Computed values

Within HISS, C₅H₅NS₃ (P1̄) is found to have a computed smallest direct gap of 3.183 eV.
Within TASK, Ba2GaNbO6 (P4/mmm) (remark: doubtful) is found to have a mean electron mass of 0.47 electron masses.